Within r²SCAN, BaSr2Sb2 [P-3m1] (remark: without LO-TO splitting) is found to have a highest zone-center phonon frequency of 136 cm-1. Within mBEEF, MgCdO2 [R-3m] (-1% biaxial strain in the (0001) plane) is found to have a volume of 11.1 Å³/atom.